## antiparallel bilayer of WS2 in AbA BaB stacking, stacking notation starts at the bottom, capitals mark anions
DFT-LDA results
remark: not checked against measurements
VB edge position relative to E_vac on the upper side: -5.513 eV
CB edge position vs. top vacuum level: -4.194 eV

## 1L-NbOCl₂ in the NbOI₂-type phase, subjected to +2% biaxial strain, after structural optimization of a polar input geometry
DFT (PBEsol) results
remark: not checked against measurements
VB edge position relative to E_vac on the upper side: -5.888 eV
CB edge position vs. top vacuum level: -4.968 eV

## 3-monolayer-thick MoSe₂ film stacked as AbA CaC AbA, stacking notation starts at the bottom, capitals mark anions
rev-vdW-DF2 with spin-orbit coupling results
remark: not checked against measurements
VBM at Γ relative to the vacuum level above: -5.284 eV
layer 1 character of the valence-band maximum (bottom layer = 1): 21 %
layer 2 character of the valence-band maximum (bottom layer = 1): 57 %
layer 3 character of the valence-band maximum (bottom layer = 1): 21 %
energy of the conduction band bottom at 0.56 of the Γ-to-K line with the top-side vacuum level set to zero: -4.289 eV
CBM weight on layer 1 from the bottom: 23 %

## two-layer H-MoTe₂ slab with parallel orientation and AbA-BcB stacking order, 2 GPa out-of-plane compression, bottom-to-top site notation, anions capitalized
HSE06 on r2SCAN+rVV10 geometries results
remark: not checked against measurements
VBM at Γ relative to the vacuum level above: -5.050 eV
layer 1 character of the valence-band maximum (bottom layer = 1): 47 %
layer 2 character of the valence-band maximum (bottom layer = 1): 53 %
K-valley conduction band edge Ec relative to the vacuum level on the upper side: -3.802 eV
CBM weight on layer 1 from the bottom: 100 %
CBM weight on layer 2 from the bottom: 0.00 %

## 4-layer MoS₂ slab with the stacking sequence AbA/BcB/CaC/BcB, stacking notation starts at the bottom, capitals mark anions
HSE06 on r2SCAN+rVV10 geometries results
remark: not checked against measurements
VBM at Γ relative to the vacuum level above: -5.755 eV
layer 1 character of the valence-band maximum (bottom layer = 1): 6 %
layer 2 character of the valence-band maximum (bottom layer = 1): 35 %
layer 3 character of the valence-band maximum (bottom layer = 1): 46 %
layer 4 character of the valence-band maximum (bottom layer = 1): 12 %
K-valley conduction band edge Ec relative to the vacuum level on the upper side: -4.262 eV

## PtSe₂(1L)/Ga₂S₃(1L) stack (polar Ga₂S₃, α-In₂Se₃ prototype), 1×1/1×1 stacking, polar layer strained to match, polarization pointing toward PtSe₂ on its tetrahedral side
HSE06 on r2SCAN+rVV10 geometries results
remark: not checked against measurements
VBM at Γ relative to the vacuum level above: -6.107 eV
layer 1 character of the valence-band maximum (bottom layer = 1): 0.00 %
layer 2 character of the valence-band maximum (bottom layer = 1): 100 %
CBM energy vs. the upper vacuum level (at 0.44 of Γ→M): -4.141 eV
CBM weight on layer 1 from the bottom: 3 %
CBM weight on layer 2 from the bottom: 97 %

## 6-layer stack of BN in Ab Bc Ca Ab Bc Ca stacking, stacking notation starts at the bottom, capitals mark anions
rev-vdW-DF2 with spin-orbit coupling results
remark: not checked against measurements
VBM energy at K with the top-side vacuum level set to zero: -5.339 eV
layer 1 character of the valence-band maximum (bottom layer = 1): 100 %
layer 2 character of the valence-band maximum (bottom layer = 1): 0.00 %
layer 3 character of the valence-band maximum (bottom layer = 1): 0.00 %
layer 4 character of the valence-band maximum (bottom layer = 1): 0.00 %
layer 5 character of the valence-band maximum (bottom layer = 1): 0.00 %

## bilayer 3R-WSe₂ with stacking sequence AbA-BcB from bottom to top, 8 GPa out-of-plane compression, bottom-to-top site notation, anions capitalized
HSE06 on r2SCAN+rVV10 geometries results
remark: not checked against measurements
VBM at Γ relative to the vacuum level above: -5.000 eV
layer 1 character of the valence-band maximum (bottom layer = 1): 46 %
layer 2 character of the valence-band maximum (bottom layer = 1): 54 %
K-valley conduction band edge Ec relative to the vacuum level on the upper side: -3.698 eV
CBM weight on layer 1 from the bottom: 100 %
CBM weight on layer 2 from the bottom: 0.00 %

## antiparallel WS₂-on-MoS₂ heterobilayer with AbA CbC stacking, bottom-up stacking notation, uppercase anions, strained into a commensurate 1×1 cell
rev-vdW-DF2 results
remark: not checked against measurements
VB edge position relative to E_vac on the upper side: -5.645 eV
CB edge position vs. top vacuum level: -4.395 eV

## a 3-layer stack of InSe in AbbA BccB CbbC stacking, sites lettered from the bottom, anions in capitals
rev-vdW-DF2 with spin-orbit coupling results
remark: not checked against measurements
highest valence-band energy minus the top-side vacuum energy, at 0.15 of the way from the Γ point to the K point: -5.691 eV
layer 1 character of the valence-band maximum (bottom layer = 1): 28 %
layer 2 character of the valence-band maximum (bottom layer = 1): 46 %
layer 3 character of the valence-band maximum (bottom layer = 1): 26 %
Γ-point CB edge position vs. top vacuum level: -4.977 eV
CBM weight on layer 1 from the bottom: 31 %

## AbA-CbC-stacked bilayer of Janus WSSe (S-W-Se, bottom to top) on WSe₂, bottom-up stacking notation, uppercase anions, strained into a commensurate 1×1 cell
r2SCAN+rVV10 results
remark: not checked against measurements
VBM energy at K with the top-side vacuum level set to zero: -4.665 eV
layer 1 character of the valence-band maximum (bottom layer = 1): 100 %
layer 2 character of the valence-band maximum (bottom layer = 1): 0.00 %
K-valley conduction band edge Ec relative to the vacuum level on the upper side: -3.648 eV
CBM weight on layer 1 from the bottom: 0.00 %
CBM weight on layer 2 from the bottom: 100 %

## a bilayer of GaSe-type Ga2SSe (Se-Ga-Ga-S from the bottom) on H-MoTe2 in AbA BaaB stacking, sites lettered from the bottom, anions in capitals, strained to a common lattice
HSE06 on r2SCAN+rVV10 geometries results
remark: not checked against measurements
VBM energy at K with the top-side vacuum level set to zero: -5.466 eV
layer 1 character of the valence-band maximum (bottom layer = 1): 100 %
layer 2 character of the valence-band maximum (bottom layer = 1): 0.00 %
K-valley conduction band edge Ec relative to the vacuum level on the upper side: -4.118 eV
CBM weight on layer 1 from the bottom: 100 %
CBM weight on layer 2 from the bottom: 0.00 %

## AbC/AcB structure of antiparallel (AP) bilayer HfS₂, -4% in-plane biaxial strain, sites labeled bottom to top, uppercase for anions and lowercase for cations
rev-vdW-DF2 with spin-orbit coupling results
remark: not checked against measurements
VBM at Γ relative to the vacuum level above: -5.994 eV
layer 1 character of the valence-band maximum (bottom layer = 1): 85 %
layer 2 character of the valence-band maximum (bottom layer = 1): 15 %
conduction band edge at M with respect to the vacuum level above the slab: -5.540 eV
CBM weight on layer 1 from the bottom: 1 %
CBM weight on layer 2 from the bottom: 99 %

## 1L-GeSe in the SnS-type phase, subjected to +4% biaxial strain, after structural optimization of a polar input geometry
r2SCAN meta-GGA results
remark: not checked against measurements
VB edge position relative to E_vac on the upper side: -5.312 eV
CB edge position vs. top vacuum level: -3.439 eV

## 1L-SnTe in the SnS-type phase, zigzag lattice constant changed by -2%, armchair unchanged, internal coordinates relaxed from a polar input structure
HSE06 on r2SCAN+rVV10 geometries results
remark: not checked against measurements
valence band maximum relative to the vacuum above (at 0.80 of the way from Γ to X): -4.077 eV
energy of the conduction band bottom at 0.83 of the Γ-to-Y line with the top-side vacuum level set to zero: -3.285 eV

## PtSe₂(1L)/Ga₂Se₃(1L) stack (polar Ga₂Se₃, α-In₂Se₃ prototype), 1×1/1×1 stacking, polar layer strained to match, polarization pointing toward PtSe₂ on its tetrahedral side
rev-vdW-DF2 with spin-orbit coupling results
remark: not checked against measurements
E_VBM − E_vac(top) at 0.24 of the way from Γ to M: -5.063 eV
layer 1 character of the valence-band maximum (bottom layer = 1): 100 %
layer 2 character of the valence-band maximum (bottom layer = 1): 0.00 %
CBM energy vs. the upper vacuum level (at 0.44 of Γ→M): -4.523 eV
CBM weight on layer 1 from the bottom: 6 %
CBM weight on layer 2 from the bottom: 94 %

## 1L-NbOBr₂ in the NbOI₂-type phase, subjected to -2% biaxial strain, after structural optimization of a polar input geometry
PBEsol with spin-orbit coupling results
remark: not checked against measurements; it has no polar well
VBM energy at S with the top-side vacuum level set to zero: -5.658 eV
Γ-point CB edge position vs. top vacuum level: -4.929 eV

## a bilayer of WSSe (S-W-Se from the bottom) on MoSSe (Se-Mo-S from the bottom) in AbA CaC stacking, sites lettered from the bottom, anions in capitals, strained to a common lattice
optB86b-vdW results
remark: not checked against measurements
VB edge position relative to E_vac on the upper side: -4.720 eV
CB edge position vs. top vacuum level: -3.718 eV

## bilayer of MoSSe (S-Mo-Se from the bottom) in AbA CbC stacking, stacking notation starts at the bottom, capitals mark anions
DFT-LDA results
remark: not checked against measurements
VB edge position relative to E_vac on the upper side: -4.810 eV
CB edge position vs. top vacuum level: -3.837 eV

## stack of α-In2Se3-type Ga2Se3 (fourfold side down), α-In2Se3-type Ga2Se3 (fourfold side down) and α-In2Se3-type Ga2Se3 (fourfold side up) (bottom to top) in AbBcA BaAcB AcBbA stacking, stacking notation starts at the bottom, capitals mark anions
r2SCAN+rVV10 results
remark: not checked against measurements
E_VBM − E_vac(top) at 0.32 of the way from Γ to M: -5.064 eV
layer 1 character of the valence-band maximum (bottom layer = 1): 0.00 %
layer 2 character of the valence-band maximum (bottom layer = 1): 50 %
layer 3 character of the valence-band maximum (bottom layer = 1): 50 %
conduction band edge at M with respect to the vacuum level above the slab: -4.786 eV
CBM weight on layer 1 from the bottom: 96 %

## monolayer α-In₂Se₃ (tetrahedral side down) atop monolayer α-In₂Se₃ (tetrahedral side up) in the AcBbA BcCaB arrangement, 0.5 GPa out-of-plane compression, bottom-to-top site notation, anions capitalized
optB86b-vdW results
remark: not checked against measurements; a layer's own planes slip at some shifts, so it may keep its form only by symmetry
VB edge position relative to E_vac on the upper side: -6.448 eV
CB edge position vs. top vacuum level: -5.958 eV

## 3-layer stack of GaS in AbbA BaaB AbbA stacking, stacking notation starts at the bottom, capitals mark anions
optB86b-vdW results
remark: not checked against measurements
VB edge position relative to E_vac on the upper side: -5.984 eV
CB edge position vs. top vacuum level: -4.079 eV

## an antiparallel bilayer of SnSe2 in AbC AcB stacking, at -4% biaxial strain, sites lettered from the bottom, anions in capitals
HSE06 on r2SCAN+rVV10 geometries results
remark: not checked against measurements
E_VBM − E_vac(top) at 0.20 of the way from Γ to M: -6.041 eV
layer 1 character of the valence-band maximum (bottom layer = 1): 55 %
layer 2 character of the valence-band maximum (bottom layer = 1): 45 %
conduction band edge at M with respect to the vacuum level above the slab: -4.938 eV
CBM weight on layer 1 from the bottom: 41 %
CBM weight on layer 2 from the bottom: 59 %

## AbC/AcB structure of antiparallel (AP) bilayer PtS₂, 8 GPa out-of-plane compression, bottom-to-top site notation, anions capitalized
rev-vdW-DF2 with spin-orbit coupling results
remark: not checked against measurements
highest valence-band energy minus the top-side vacuum energy, at 0.20 of the way from the Γ point to the K point: -5.632 eV
layer 1 character of the valence-band maximum (bottom layer = 1): 57 %
layer 2 character of the valence-band maximum (bottom layer = 1): 43 %
CBM energy vs. the upper vacuum level (at 0.50 of Γ→M): -4.841 eV
CBM weight on layer 1 from the bottom: 36 %
CBM weight on layer 2 from the bottom: 64 %

## AbC/AcB structure of antiparallel (AP) bilayer SnS₂, +2% in-plane biaxial strain, sites labeled bottom to top, uppercase for anions and lowercase for cations
r2SCAN+rVV10 results
remark: not checked against measurements
highest valence-band energy minus the top-side vacuum energy, at 0.48 of the way from the Γ point to the K point: -7.129 eV
layer 1 character of the valence-band maximum (bottom layer = 1): 48 %
layer 2 character of the valence-band maximum (bottom layer = 1): 52 %
conduction band edge at M with respect to the vacuum level above the slab: -5.356 eV
CBM weight on layer 1 from the bottom: 37 %
CBM weight on layer 2 from the bottom: 63 %

## BN(1L)/Ga₂Se₃(1L) stack (polar Ga₂Se₃, α-In₂Se₃ prototype), √7×√7 on √3×√3 cells, rotated by 11°, the polar layer strained to fit, the polar layer's dipole away from BN, which lies on its sixfold side
rev-vdW-DF2 with spin-orbit coupling results
remark: not checked against measurements
valence band maximum relative to the vacuum above (at K in the supercell's folded zone): -5.994 eV
layer 1 character of the valence-band maximum (bottom layer = 1): 14 %
layer 2 character of the valence-band maximum (bottom layer = 1): 86 %
conduction band minimum at the supercell Γ point relative to the vacuum level above: -5.124 eV
CBM weight on layer 1 from the bottom: 99 %
CBM weight on layer 2 from the bottom: 1 %

## bilayer of GaSe-type In2SSe (Se-In-In-S from the bottom) on InSe in AbbA CbbC stacking, bottom-up stacking notation, uppercase anions, strained into a commensurate 1×1 cell
r2SCAN+rVV10 results
remark: not checked against measurements
highest valence-band energy minus the top-side vacuum energy, at 0.19 of the way from the Γ point to the K point: -6.165 eV
layer 1 character of the valence-band maximum (bottom layer = 1): 49 %
layer 2 character of the valence-band maximum (bottom layer = 1): 51 %
Γ-point CB edge position vs. top vacuum level: -4.607 eV
CBM weight on layer 1 from the bottom: 34 %
CBM weight on layer 2 from the bottom: 66 %

## bilayer of α-In2Se3-type Ga2S3 (fourfold side down) on α-In2Se3-type Ga2S3 (fourfold side up) in AcBbA BaAcB stacking, stacking notation starts at the bottom, capitals mark anions
DFT-LDA results
remark: not checked against measurements
VB edge position relative to E_vac on the upper side: -6.925 eV
CB edge position vs. top vacuum level: -5.359 eV

## a parallel bilayer of Bi2Se3 on InSe in AbbA BcAbC stacking, sites lettered from the bottom, anions in capitals, strained to a common lattice
DFT-LDA results
remark: not checked against measurements
VB edge position relative to E_vac on the upper side: -5.738 eV
CB edge position vs. top vacuum level: -5.083 eV

## monolayer MoS2 on a polar monolayer of α-In2Se3, √7×√7 on 2×2 cells, rotated by 19°, the polar layer strained to fit, the polar layer's dipole towards MoS2, which lies on its fourfold side
r2SCAN+rVV10 results
remark: not checked against measurements
valence band maximum relative to the vacuum above (at 0.82 of the way from Γ to M in the supercell's folded zone): -5.655 eV
layer 1 character of the valence-band maximum (bottom layer = 1): 100 %
layer 2 character of the valence-band maximum (bottom layer = 1): 0.00 %
conduction band minimum at the supercell Γ point relative to the vacuum level above: -4.574 eV
CBM weight on layer 1 from the bottom: 93 %
CBM weight on layer 2 from the bottom: 7 %

## MoSe₂(1L)/In₂S₃(1L) stack (polar In₂S₃, α-In₂Se₃ prototype), MoSe₂ (2×2) rotated 30° on the four-coordinate face of the polar monolayer (√3×√3), the latter strained to match and polarized toward the interface
HSE06 on r2SCAN+rVV10 geometries results
remark: not checked against measurements
valence band maximum relative to the vacuum above (at K in the supercell's folded zone): -5.731 eV
layer 1 character of the valence-band maximum (bottom layer = 1): 0.00 %
layer 2 character of the valence-band maximum (bottom layer = 1): 100 %
conduction band minimum relative to the vacuum above (at K in the supercell's folded zone): -3.802 eV
CBM weight on layer 1 from the bottom: 0.00 %
CBM weight on layer 2 from the bottom: 100 %

## AbA-CaC-AbA heterostack of bilayer MoSe₂ beneath monolayer WSe₂, bottom-up stacking notation, uppercase anions, strained into a commensurate 1×1 cell
r2SCAN+rVV10 results
remark: not checked against measurements
VBM at Γ relative to the vacuum level above: -5.240 eV
layer 1 character of the valence-band maximum (bottom layer = 1): 14 %
layer 2 character of the valence-band maximum (bottom layer = 1): 51 %
layer 3 character of the valence-band maximum (bottom layer = 1): 35 %
energy of the conduction band bottom at 0.56 of the Γ-to-K line with the top-side vacuum level set to zero: -4.024 eV
CBM weight on layer 1 from the bottom: 32 %